Computed values

| Crystal | Space group | System | experimental value | Functional | Result |
|---|---|---|---|---|---|
| Pb1 Se1 Sn3 Te3 | Amm2, No. 38 | - | - | r²SCAN | density 6.618 g/cm³; lattice constant a 4.455 Å; lattice constant b 12.67 Å; lattice constant c 9.117 Å; mean distance from Te to its 6 nearest neighbours 3.214 Å; mean distance from Se to its 6 nearest neighbours 3.108 Å |
| Ge3 Si11 | I-4m2, No. 119 | - | - | r²SCAN | density 3.027 g/cm³; mean distance to the nearest neighbour 2.368 Å; lattice constant a 3.880 Å; lattice constant c 38.39 Å; mean distance from the Ge site to its 4 nearest neighbours 2.393 Å |
| Cu1 O3 Pt1 | R-3, No. 148 | - | - | r²SCAN | density 9.531 g/cm³; mean distance to the nearest neighbour 1.983 Å; lattice constant a 5.215 Å; lattice constant c 13.61 Å; mean distance from the Cu site to its 6 nearest neighbours 2.137 Å |
| Cu1 Ru3 | Pmmm, No. 47 | - | - | r²SCAN | density 11.62 g/cm³; mean distance to the nearest neighbour 2.555 Å; lattice constant a 2.678 Å; lattice constant b 3.767 Å; lattice constant c 5.196 Å; mean distance from the Ru site to its 12 nearest neighbours 2.651 Å |
| FeSi-type CoSi | - | +1.2% uniaxial strain along [110] | unstrained CoSi (P213): density = 6.58 g/cm³ | r²SCAN | density 6.827 g/cm³; mean distance to the nearest neighbour 2.297 Å; shortest distance from Si to its first shell of neighbours 2.287 Å; longest distance from Si to its first shell of neighbours 2.742 Å; mean transverse strain -0.318 % |
| LaY2Fe3Si6 | C2/m | - | - | r²SCAN | density 5.351 g/cm³; mean distance to the nearest neighbour 2.477 Å; lattice constant a 6.755 Å; lattice constant b 11.68 Å; lattice constant c 5.605 Å; β of the conventional cell 113.6 ° |
| ordered In0.25Al0.75P | Pmm2, No. 25 | - | - | r²SCAN | density 3.056 g/cm³; mean distance to the nearest neighbour 2.390 Å; lattice constant a 3.942 Å; lattice constant b 7.898 Å; lattice constant c 5.579 Å; mean distance from the P site to its 4 nearest neighbours 2.418 Å |
| Co1 Ni1 | Pm-3m, No. 221 | - | - | r²SCAN | density 8.915 g/cm³; mean distance to the nearest neighbour 2.423 Å; lattice constant a 2.798 Å; mean distance from the Ni site to its 8 nearest neighbours 2.423 Å |